Computed values

[GGA-PBEsol] Ti3Fe2Ga in P4/mmm: atomic volume = 13 A^3/atom
[PET-MAD-S 1.6 (machine-learned potential)] tetragonal NbTiSb in No. 139 (remark: without LO-TO splitting): ω_max(Γ) = 236 cm^-1